{"formula": "Si(100)-(2×1) with every dimer capped by one OH and one H, the OH groups aligned on one side of the row", "case": "Hf atom (in C12H33HfN4; bonded to 4 N, and to O of the surface) of reacted Hf(NEtMe)4 (turned into C12H33HfN4 (with H from the slab, on O)), adsorbate coverage of 0.42 per nm²", "xc": "r2SCAN ΔSCF on r2SCAN+rVV10 geometries", "remark": "not checked against measurements; other products may be lower; less sure for a transition metal in a compound", "initial-state part of the Hf 4f7/2 shift (relative to Hf bonded to 4 N in gaseous Hf(NEtMe)4) [eV]": 0.92}